With r2SCAN+rVV10, we obtain for the reaction HfCl4 → HfCl3* + Cl* on bare WC(0001), ending in W (0.88 nm² cell) (remark: not checked against measurements) an energy of the adsorbed products relative to the separated reactants of -2.86 eV. With RPBE//rev-vdW-DF2, we obtain for decomposition of adsorbed SiF(CH3)3 to adsorbed SiF(CH3)2 and adsorbed CH3 on the Mo(110) surface (remark: not checked against measurements) a ΔE_r (each adsorbed species calculated separately) of -0.40 eV. Calculations on the breakup of surface-bound CH3NH2 into an adsorbed CH3NH fragment and one hydrogen adatom on the scandium/silicon-terminated (010) face of ScSi (c the shortest axis, b the longest) with RPBE//rev-vdW-DF2 (remark: not checked against measurements; the program warned about an electronic state) yield a ΔE_r (each adsorbed species calculated separately) of -0.51 eV. With r2SCAN+rVV10//rev-vdW-DF2, we obtain for the reaction Al(N(CH3)3)* → Al* + N(CH3)3* on Rh(111) (remark: this method puts whole depositions too far uphill; the slab's lower magnetic state isn't used) a ΔE_r (each adsorbed species calculated separately) of 0.28 eV. Calculations on the reaction Ru(tmm)(CO)3 → Ru(tmm)(CO)2* + CO* (Ru(tmm)(CO)3 = tricarbonyl(trimethylenemethane)ruthenium) at a full inhibitor layer of pyridine (bound by pyridine → C5H4N* + H*; 3.8 per nm²) on bare C54-TiSi2(001) (1.57 nm² cell) with r2SCAN+rVV10 (remark: not checked against measurements; the slab has a lower form) yield an energy of the adsorbed products relative to the separated reactants of -0.51 eV. Calculations on the reaction H* + H* → H2(g) (recombinative desorption) at two bonded surface atoms (Ge-H and Sn-H) on Ge(110)-H surface (cell cross-section 1.36 nm² parallel to the surface) with RPBE//r2SCAN+rVV10 (remark: not checked against measurements; the surface rearranged as it relaxed) yield a ΔE_rxn (separated products) of 0.38 eV, a reaction energy to the adsorbed products, before desorption of 0.41 eV and an energy required to desorb the gaseous product of -0.03 eV. With HSE06-D3(BJ)//r2SCAN+rVV10 with a ωB97M-V cluster correction, we obtain for the reaction Ge2H6(g) → GeH3* + GeH3* (dissociative adsorption) at the two atoms of one dimer (bare Ge and bare Ge) on otherwise H-covered Ge(001)-2×1 (2.56 nm² cell) (remark: not checked against measurements; other bonds change too; the product isn't quite the equation's) an energy of reaction, from isolated reactants to product of -0.75 eV. With rev-vdW-DF2, we obtain for CH2CHCH* → CHCHCH* + H* on N/Ti-terminated TiN(100) (remark: not checked against measurements) a ΔE_r (each adsorbed species calculated separately) of 1.02 eV.